Calculated properties

crystal	system	theory	remark	result
SiH<sub>3</sub>SiHSiH<sub>3</sub> adsorbate on the Si termination of TiSi<sub>2</sub>(111) (C54 structure) with an existing iodine adlayer of 5.9 atoms nm⁻²	slab area 1.36 × 10⁻¹⁴ cm² per cell	RPBE//rev-vdW-DF2	the same calculation in rev-vdW-DF2 missed its lab check on clean surfaces; the surface itself rearranges; the layer rearranges into a higher form than its reference, and a lower one may exist; the layer has a lower arrangement that the search missed	formation energy referenced to gas-phase SiH<sub>4</sub> and H<sub>2</sub> 1.74 eV; change in E<sub>ads</sub> with respect to the pristine surface (positive = less strongly bound) 1.48 eV
SiH3SiH2 adsorbed on Ni/Si-terminated NiSi(111) precovered with 1.7 CH2CHCH2 per nm²	1.16 nm² cell	r²SCAN+rVV10//rev-vdW-DF2	the same calculation in rev-vdW-DF2 missed its lab check on clean surfaces	formation energy referenced to gas-phase SiH<sub>4</sub> and H<sub>2</sub> -1.12 eV; change in E<sub>ads</sub> with respect to the pristine surface (positive = less strongly bound) -0.05 eV
Rh(cyclo[CH<sub>2</sub>CHCHCHCHCH])(ads) on rhodium (100)	-	rev-vdW-DF2	this method missed its lab check; a bond is so stretched that an adsorbate may be little more than its pieces	reaction energy of formation from solid rhodium, gaseous CH<sub>4</sub> and gaseous H<sub>2</sub> 4.75 eV
Sn_Zn near the a-Al<sub>2</sub>O<sub>3</sub>/a-InGaZn<sub>4</sub>O<sub>7</sub> interface	1.4 Å into the amorphous InGaZn4O7 from interface 2, at a site bonded to 4 O, Fermi level at the VBM of amorphous InGaZn4O7, against grey Sn and hcp Zn	HSE	one site in one model; a hybrid's energy for a metal is a doubtful reference; not checked against measurements	ΔH<sub>f</sub> (q = +1) -0.45 eV; ΔH<sub>f</sub> (q = 0) 1.31 eV
SiH3 adsorbed on Si-terminated MnP-type RhSi(011) (axes b < a < c) precovered with 4.4 CH2CHCH2 per nm²	slab area 1.58 × 10⁻¹⁴ cm² per cell	r²SCAN+rVV10//rev-vdW-DF2	the same calculation in rev-vdW-DF2 missed its lab check on clean surfaces	formation energy referenced to gas-phase SiH<sub>4</sub> and H<sub>2</sub> -0.95 eV
silicon vacancy near the interface of SiO<sub>2</sub> with the (001) surface of relaxed Si<sub>0.5</sub>Ge<sub>0.5</sub>	1.8 Å into the Si0.5Ge0.5 from interface 2, at a site bonded to 1 Ge + 1 O + 2 Si, Fermi level at the VBM of Si0.5Ge0.5, against Si	HISS	one site in one model; the defect moves or rebonds away from this site; not checked against measurements	ΔH<sub>f</sub> (q = +2) 3.10 eV
hydrogen interstitial (H_i) in the vicinity of the SiO<sub>2</sub>–4H-SiC(1-100) interface	1.8 Å into the 4H-SiC from interface 2, bonded to 1 Si at charge +1, bonded to 1 Si at charge -1, Fermi level at the VBM of 4H-SiC, against H2 molecules	r²SCAN	one site in one model; the defect moves or rebonds away from this site; not checked against measurements	ΔH<sub>f</sub> (q = +1) 0.74 eV
CH2CH2OH adsorbed on Ru(0001) precovered with 2.9 PF3 per nm²	1.02 nm² cell	RPBE//rev-vdW-DF2	the same calculation in rev-vdW-DF2 missed its lab check on clean surfaces	formation energy (gas-phase references: CH<sub>4</sub>, H<sub>2</sub>O, H<sub>2</sub>) 2.62 eV; change in E<sub>ads</sub> with respect to the pristine surface (positive = less strongly bound) 0.12 eV
H interstitial close to the Ge(001)/SiO<sub>2</sub> interface	1.0 Å from interface 2 on the amorphous SiO<sub>2</sub> side, Fermi level at the Ge VBM, H<sub>2</sub> molecules as reference, 1 O neighbours (q = +1), 1 Ge neighbours (q = -1)	r²SCAN	one site in one model; not checked against measurements	ΔH<sub>f</sub> (q = +1) 0.49 eV
SiFI2* on Si-terminated Mo5Si3(110)	-	r²SCAN+rVV10//rev-vdW-DF2	the same calculation in rev-vdW-DF2 missed its lab check	formation energy relative to HF(g), SiH<sub>4</sub>(g), HI(g) and H<sub>2</sub>(g) -4.05 eV
Hf(cyclo[C(CH2)CHCHCHCH])(CH3O)(MeCp)(CH3) adsorbed on Hf/N-terminated HfN(100)	-	r²SCAN+rVV10//rev-vdW-DF2	the same calculation in rev-vdW-DF2 missed its lab check; an adsorbate's ring lies on the surface, and has nearly left its metal	ΔE<sub>form</sub> (ref. Hf(s), CH<sub>4</sub>(g), H<sub>2</sub>O(g), H<sub>2</sub>(g)) 8.96 eV
In_Hf near the a-HfO<sub>2</sub>/a-InGa<sub>3</sub>Zn<sub>2</sub>O<sub>8</sub> interface	a-HfO<sub>2</sub>, 0.4 Å from interface 1, 6-fold O-coordinated site, E<sub>F</sub> = VBM of a-InGa<sub>3</sub>Zn<sub>2</sub>O<sub>8</sub>, μ referenced to tetragonal In and hcp Hf	HSE	one site in one model; a hybrid's energy for a metal is a doubtful reference; not checked against measurements	ΔH<sub>f</sub> (q = 0) 7.73 eV; ΔH<sub>f</sub> (q = -1) 9.05 eV
atomic Al adsorbed on Al/Ir-terminated IrAl(110) precovered with 3.9 Al per nm²	slab area 1.02 × 10⁻¹⁴ cm² per cell	r²SCAN+rVV10//rev-vdW-DF2	the same calculation in rev-vdW-DF2 missed its lab check on clean surfaces	formation energy referenced to solid Al -0.29 eV; change in E<sub>ads</sub> with respect to the pristine surface (positive = less strongly bound) 0.62 eV
an O vacancy near the interface of amorphous ZrO2 on amorphous Al2O3	1.9 Å into the amorphous Al2O3 from interface 1, at a site bonded to 3 Al, Fermi level at the VBM of amorphous ZrO2, against O2 molecules	r²SCAN	one site in one model; includes a wider rearrangement of the stack; not converged with the cell's size; not checked against measurements	ΔH<sub>f</sub> (q = 0) 6.56 eV
N adatom on Al/Co-terminated CoAl(110) with 14.3 Al per nm² preadsorbed	slab area 0.91 × 10⁻¹⁴ cm² per cell	r²SCAN+rVV10//rev-vdW-DF2	the same calculation in rev-vdW-DF2 missed its lab check on clean surfaces; the surface itself rearranges; the slab's lower magnetic state isn't used	formation energy referenced to gas-phase NH<sub>3</sub> and H<sub>2</sub> -0.79 eV; change in E<sub>ads</sub> with respect to the pristine surface (positive = less strongly bound) -0.81 eV
vacancy on a Si site near the interface of pseudomorphic Ge on (001) Si	0.7 Å into the Si from interface 1, at a site bonded to 2 Ge + 2 Si, Fermi level at the VBM of Ge, against Si	HSE	one site in one model; a nearby site is lower; a lower state of another sort isn't counted; not checked against measurements	ΔH<sub>f</sub> (q = 0) 3.34 eV; ΔH<sub>f</sub> (q = -1) 3.19 eV; ΔH<sub>f</sub> (q = -2) 3.36 eV
an interstitial O2 molecule in amorphous In-Zn oxide (In:Zn = 1:1)	at a site beside a void where it rests at charge 0 as a triplet O2 molecule, with O bonded to Zn at 2.30 Å, In at 2.46 Å, and O bonded to Zn at 2.47 Å, Fermi level at the conduction band minimum, against O2 gas	HISS	a learned potential made the glass; not checked against measurements, and a related check on crystals missed; without dispersion; one site in one model; includes a lasting rearrangement of the glass	charged-state formation energy (q = -2) -0.69 eV
Pt(CH<sub>2</sub>CHCH<sub>2</sub>)(CH<sub>2</sub>CHCH) on Pt(111)	-	optB88-vdW//rev-vdW-DF2	the same calculation in rev-vdW-DF2 missed its lab check	reaction energy of formation from solid platinum, gaseous CH<sub>4</sub> and gaseous H<sub>2</sub> 4.79 eV
single O vacancy near where noncrystalline Al<sub>2</sub>O<sub>3</sub> meets the (11-20) face of ZnO	0.8 Å into the amorphous Al2O3 from interface 2, at a site bonded to 2 Al + 1 Zn, Fermi level at the VBM of ZnO, against O2 molecules	HISS	one site in one model; includes a wider rearrangement of the stack; not converged with the cell's size; a lower structure may be missing; not checked against measurements	ΔH<sub>f</sub> (q = +2) -1.23 eV
surface-bound CH<sub>2</sub>CHC on aluminum-terminated Ni<sub>2</sub>Al<sub>3</sub>(10-11)	-	RPBE//rev-vdW-DF2	the same calculation in rev-vdW-DF2 missed its lab check	formation energy referenced to gas-phase CH<sub>4</sub> and H<sub>2</sub> 3.49 eV
V_W in the near-interface region of h-BN on a WSe<sub>2</sub> monolayer	3.2 Å into the monolayer WSe2 from interface 2, at a site bonded to 6 Se, Fermi level at the VBM of monolayer WSe2, against bcc W	HISS	one site in one model; includes a wider rearrangement of the stack; the carrier is trapped on other atoms nearby; not converged with the cell's size; a hybrid's energy for a metal is a doubtful reference; not checked against measurements	ΔH<sub>f</sub> (q = -1) 6.81 eV; ΔH<sub>f</sub> (q = -2) 8.01 eV; ΔH<sub>f</sub> (q = -3) 9.98 eV
CHCHN* on Co/Si-terminated CoSi<sub>2</sub>(110)	-	RPBE//rev-vdW-DF2	the same calculation in rev-vdW-DF2 missed its lab check	formation energy (gas-phase references: CH<sub>4</sub>, NH<sub>3</sub>, H<sub>2</sub>) 2.97 eV
Ge on Ga's site near the interface of amorphous Al2O3 on amorphous InGa3Zn2O8	0.6 Å into the amorphous InGa3Zn2O8 from interface 1, at a site bonded to 4 O, Fermi level at the VBM of amorphous InGa3Zn2O8, against Ge and α-Ga	HISS	one site in one model; a hybrid's energy for a metal is a doubtful reference; not checked against measurements	ΔH<sub>f</sub> (q = +1) -2.37 eV; ΔH<sub>f</sub> (q = 0) 2.49 eV; ΔH<sub>f</sub> (q = -1) 5.94 eV
AlH(N(CH3)3) adsorbed on Al/Cu-terminated θ-CuAl2(101)	-	r²SCAN+rVV10//rev-vdW-DF2	the same calculation in rev-vdW-DF2 missed its lab check	ΔE<sub>form</sub> (ref. Al(s), CH<sub>4</sub>(g), NH<sub>3</sub>(g), H<sub>2</sub>(g)) 1.54 eV
Sn_In near the a-HfO<sub>2</sub>/a-In<sub>3</sub>GaZn<sub>2</sub>O<sub>8</sub> interface	2.4 Å into the amorphous In3GaZn2O8 from interface 2, at a site bonded to 6 O, Fermi level at the VBM of amorphous In3GaZn2O8, against grey Sn and tetragonal In	HSE	one site in one model; a hybrid's energy for a metal is a doubtful reference; not checked against measurements	ΔH<sub>f</sub> (q = +1) -2.52 eV
interstitial hydrogen in amorphous tin zinc oxide (Sn:Zn = 1:2)	mean over sites, E<sub>F</sub> = E<sub>c</sub>, versus ½H<sub>2</sub>	HSE06 (relaxed in HSE06)	a learned potential made the glass; not checked against measurements; some of its traps are shallow in r2SCAN, and may ionise in a larger cell	charged-state formation energy (q = -1) 0.28 eV; defect formation energy for q = -1, with only the hydride counted at q = -1 0.97 eV
hydrogen interstitial (H_i) in the vicinity of the Al<sub>2</sub>O<sub>3</sub>–4H-SiC(0001) interface	3.8 Å into the amorphous Al2O3 from interface 2, the C face, (000-1), of 4H-SiC against Al2O3, bonded to 2 O at charge +1, bonded to 1 O at charge -1, Fermi level at the VBM of 4H-SiC, against H2 molecules	HISS	one site in one model; includes a wider rearrangement of the stack; not checked against measurements	ΔH<sub>f</sub> (q = +1) -1.80 eV
Ga_Hf near the a-HfO<sub>2</sub>/a-InGaZn<sub>4</sub>O<sub>7</sub> interface	1.0 Å into the amorphous HfO2 from interface 1, at a site bonded to 7 O, Fermi level at the VBM of amorphous InGaZn4O7, against α-Ga and hcp Hf	r²SCAN	one site in one model; not checked against measurements	ΔH<sub>f</sub> (q = 0) 7.81 eV; ΔH<sub>f</sub> (q = -1) 7.77 eV
interstitial N<sub>2</sub> in a-InGaZnO with In:Ga:Zn = 2:2:1	at the edge of a void, where it stays intact as N<sub>2</sub> at net charge 0, neither N attached to a metal, electron chemical potential at the CBM, N<sub>2</sub> gas reservoir	HSE	a learned potential made the glass; not checked against measurements; without dispersion; one site in one model; includes a lasting rearrangement of the glass	charged-state formation energy (q = 0) 1.24 eV
CHCHCCO on Ir(100)	-	r²SCAN+rVV10//rev-vdW-DF2	the same calculation in rev-vdW-DF2 missed its lab check	formation energy (gas-phase references: CH<sub>4</sub>, H<sub>2</sub>O, H<sub>2</sub>) 4.15 eV
ZrF adsorbed on Al-terminated D023-ZrAl<sub>3</sub>(110)	-	r²SCAN+rVV10//rev-vdW-DF2	the same calculation in rev-vdW-DF2 missed its lab check	reaction energy of formation from solid zirconium, gaseous HF and gaseous H<sub>2</sub> -2.24 eV
molecular N<sub>2</sub> interstitial defect in a-InGaZnO<sub>4</sub> cooled at a rate of 270 K ps⁻¹	adjacent to a void, where the 0 charge state is an intact N<sub>2</sub> molecule with one N coordinated to no cation and the other to In at 2.52 Å, E<sub>F</sub> at the conduction band edge, with respect to gaseous N<sub>2</sub>	HISS	a learned potential made the glass; not checked against measurements; without dispersion; one site in one model	charged-state formation energy (q = 0) 0.99 eV